Computed values

We ran r2SCAN+rVV10 on the (10-10) face of β-Si3N4 (4.5 NH2 + 4.5 NH per nm²) after adsorption of 3.0 HF per nm² (1.32 nm² cell) (remark: from a provisional projection) and found that its mean H-N ICOHP for added H bonded to 1 N is -9.04 eV and its ICOBI bond index of the H–N bonds, averaged over added H with N coordination number 1 is 0.88.